Calculated properties

[r2SCAN meta-GGA] rhombohedral LaAlO3 in R-3c, Si on Al's site next to interstitial H, charge 0, C1 symmetry, atom: the defect's Si, with 6 O as neighbours (remark: may depend on the cell's size and k-points): Einstein frequency along the stiffest axis (all other atoms fixed) = 567 cm-1, second-highest vibrational wavenumber from the single-atom partial Hessian (all other atoms frozen) = 463 cm-1, ν̃_E (softest axis, all other atoms fixed) = 456 cm-1
[rev-vdW-DF2//r2SCAN+rVV10] ScF3(100) surface at its five-coordinated site, ligand transfer F* + SiHCl(CH3)2 → Cl* + SiHF(CH3)2, which hands Cl to a top Sc atom (originally bonded to 5 F), 1.62 nm² cell (remark: r2SCAN+rVV10 missed its lab check on barriers; a lower path may exist): activation energy from the adsorbed state = 0.72 eV, transition state energy with respect to the separated reactants = -0.12 eV, reverse activation barrier relative to the adsorbed products = 0.68 eV
[transition-state theory on HSE06-D3(BJ)//r2SCAN+rVV10] InN(000-1):H, reaction Al(CH3)3(g) + H* → Al(CH3)2* + CH4(g) (exchange with a surface group; the molecule's C atom bonds to the surface group's H atom, and the rest of the molecule stays on the surface) at a surface N atom, H on three top atoms in four, 1.30 nm² cell (remark: not checked against measurements): base-10 logarithm of the rate constant (s⁻¹) at 400 °C, with the adsorbed state as the initial state = 2.3, base-10 logarithm of the rate constant (s⁻¹) at 550 °C, with the adsorbed state as the initial state = 4.5, base-10 logarithm of the rate constant (s⁻¹) at 700 °C, with the adsorbed state as the initial state = 5.9
[HSE06 hybrid DFT] substitutional nitrogen (N_O) with additional hydrogen near the a-Al2O3/a-InGaZn4O7 heterointerface, 0.3 Å into the amorphous Al2O3 from interface 1 (remark: one site in one model): integrated spin density in charge state -2 = 0.00 μB